r²SCAN run on Bi2Mg4O9 (#165), fluorine interstitial finished: net cell magnetic moment change ΔM for one added F atom = 1 μ_B
r²SCAN run on Sc2Zr3N4 (#164), fluorine interstitial finished: net cell magnetic moment change ΔM for one added F atom = -3.7 μ_B